Computed values

With HSEsol, we obtain for the (010) orthorhombic CaMg5Cu2 surface (space group Immm) (4.1-Å-thick slab) (remark: doubtful) a density of states within about 0.2 eV of the Fermi level of 0.674 states/eV per atom.

Calculations on the (001) surface of FePt3Ga (space group C2/c) (8.7 Å film) with HISS yield a density of states within about 0.2 eV of the Fermi level of 0.348 states/eV per atom and a spin polarisation near the Fermi level of -7.58 %.

Calculations on the (001) orthorhombic Mg3RhGa2 surface (space group Immm) (7.7-Å-thick slab) with r²SCAN yield a density of states within about 0.2 eV of the Fermi level of 0.504 states/eV per atom.

Calculations on trigonal RhCoNiAl3 (space group P3m1) with v2-sregTM yield a density of states within about 0.2 eV of the Fermi level of 0.328 states/eV per atom, a spin polarisation near the Fermi level of 34.67 % and a largest spin moment on one atom of 0.893 μB.